compound	case	theory	remark	result
amorphous HfO2 with 6.7×10¹⁴ OH/cm²	reaction O-H* + Ge2H6 → O-GeH3* + GeH4, lateral cell area 1.19 nm², under 10 Pa of gas	transition-state theory on optB88-vdW//r2SCAN+rVV10	r2SCAN+rVV10 missed its lab check on sticking probabilities; a higher saddle may lie on the way; an approximate top, which may be no true saddle; one patch of a glass that a learned potential made	log₁₀ of the net reaction rate per surface site (s⁻¹) at 150 °C, side reactions ignored -4.9; log₁₀ of the net reaction rate per surface site (s⁻¹) at 250 °C, side reactions ignored -4.1; log₁₀ of the net reaction rate per surface site (s⁻¹) at 350 °C, side reactions ignored -3.5; log₁₀ of the net reaction rate per surface site (s⁻¹) at 450 °C, side reactions ignored -3.0
amorphous SiO2 with 4.1 OH per nm²	reaction O-H* + MoO2Cl2 → O-MoO2Cl* + HCl at a full inhibitor layer of phenylphosphonic acid (bound by PhPO3H2 + OH* → PC6H6O3* + H2O; 3.4 per nm²), 1.45 nm² cell, gas at 10 Pa	transition-state theory on ωB97M-V//r2SCAN+rVV10	not checked against measurements; a higher saddle may lie on the way; a surface atom is drawn up, over an unknown barrier; an unconfirmed saddle; one patch of a glass that a learned potential made; the slab has a lower form; with estimated vibrations	log₁₀ of the net reaction rate per surface site (s⁻¹) at 250 °C, side reactions ignored -12.3; log₁₀ of the net reaction rate per surface site (s⁻¹) at 400 °C, side reactions ignored -9.8; log₁₀ of the net reaction rate per surface site (s⁻¹) at 550 °C, side reactions ignored -8.1